First-principles data

[r2SCAN+rVV10] substrate-free HfO2 film with a thickness of 10 cation layers, cut parallel to the (101) plane of the polar Pca21 crystal, without surface passivation, polar axis along [001] (remark: not checked against measurements; it may have no barrier to the lower form; only metastable): mean Bader charge of the cations in cation layer 1 from the face the polarization points toward = 2.56 e, mean Bader charge of the cations in cation layer 2 from the face the polarization points toward = 2.64 e, mean Bader charge of the cations in cation layer 3 from the face the polarization points toward = 2.65 e, mean Bader charge of the cations in cation layer 4 from the face the polarization points toward = 2.66 e, mean Bader charge of the cations in cation layer 5 from the face the polarization points toward = 2.66 e, mean Bader charge of the cations in cation layer 6 from the face the polarization points toward = 2.66 e
[r2SCAN+rVV10] substrate-free ZrO2 film with a thickness of 5 cation layers, cut parallel to the (111) plane of the polar Pca21 crystal, biaxially strained by +1.5%, bare surfaces, polar axis [001] (remark: not checked against measurements): mean Bader charge of the cations in cation layer 1 from the face the polarization points toward = 2.64 e, mean Bader charge of the cations in cation layer 2 from the face the polarization points toward = 2.68 e, mean Bader charge of the cations in cation layer 3 from the face the polarization points toward = 2.68 e, mean Bader charge of the cations in cation layer 4 from the face the polarization points toward = 2.69 e, mean Bader charge of the cations in cation layer 5 from the face the polarization points toward = 2.65 e